First-principles data

DFT (r2SCAN) run on beta-Si₃N₄, Ta dopant on a Si site (Ta_Si), net spin 1 μB at charge -2 and 0 μB at charge -3 finished: configuration coordinate displacement ΔQ for the -2/-3 transition = 6.23 amu^½ Å, largest atomic displacement between the -2 and -3 charge states = 0.80 Å
DFT (r2SCAN) run on monoclinic HfO2 (P21/c), Cr on Hf's site, net spin 2 μB at charge 0 and 3 μB at charge -1 finished: configuration coordinate displacement ΔQ for the 0/-1 transition = 2.02 amu^½ Å, largest atomic displacement between the 0 and -1 charge states = 0.12 Å
DD-r²SCAN run on wurtzite GaN (P6₃mc), Au dopant on a Ga site (Au_Ga), net spin 1 μB at charge -1 and 0 μB at charge -2 finished: configuration coordinate displacement ΔQ for the -1/-2 transition = 2.92 amu^½ Å, largest atomic displacement between the -1 and -2 charge states = 0.18 Å
DFT (r2SCAN) run on diamond cubic Si (Fd-3m), In on Si's site next to a vacancy of Si, net spin 2 μB at charge -1 and 1 μB at charge -2 (remark: it has rearranged away from the named sites; the spin is unsure; one charge would lose its carrier to a band) finished: configuration coordinate displacement ΔQ for the -1/-2 transition = 0.50 amu^½ Å, largest atomic displacement between the -1 and -2 charge states = 0.03 Å
DD-r²SCAN run on InGaZnO₄ (P2/m), oxygen divacancy (V_O–V_O), with its cations ordered, on the O site with 2 Ga + 2 Zn neighbours at a mean 1.99 Å and the O site with 2 Ga + 2 Zn neighbours at a mean 1.99 Å, net spin 1 μB at charge +1 and 0 μB at charge 0, in a metastable form at charge +1 (remark: one charge is never the lowest (negative U)) finished: configuration coordinate displacement ΔQ for the +1/0 transition = 6.35 amu^½ Å, largest atomic displacement between the +1 and 0 charge states = 0.28 Å
DD-r²SCAN run on low quartz (SiO₂), Fe dopant on a Si site (Fe_Si), net spin 4 μB at charge 0 and 5 μB at charge -1, in a metastable form at charge -1 finished: configuration coordinate displacement ΔQ for the 0/-1 transition = 2.70 amu^½ Å, largest atomic displacement between the 0 and -1 charge states = 0.26 Å
DFT (r2SCAN) run on 4H-SiC, B-vacancy pair (B_Si–V_Si), on the hexagonal site of Si and the hexagonal site of Si, net spin 3 μB at charge -2 and 2 μB at charge -3, in a metastable form at charge -3 (remark: the spin is unsure; the pair isn't bound at some charges) finished: configuration coordinate displacement ΔQ for the -2/-3 transition = 0.70 amu^½ Å, largest atomic displacement between the -2 and -3 charge states = 0.06 Å
DFT (r2SCAN) run on zinc-blende Si₀.₅Ge₀.₅, Y dopant on a Si site (Y_Si), an ordered alloy, net spin 1 μB at charge 0 and 0 μB at charge -1 finished: configuration coordinate displacement ΔQ for the 0/-1 transition = 5.35 amu^½ Å, largest atomic displacement between the 0 and -1 charge states = 0.38 Å
HISS run on monoclinic ZrO₂ (P2₁/c), Re dopant on a Zr site (Re_Zr), net spin 0 μB at charge +3 and 1 μB at charge +2 finished: configuration coordinate displacement ΔQ for the +3/+2 transition = 1.75 amu^½ Å, largest atomic displacement between the +3 and +2 charge states = 0.15 Å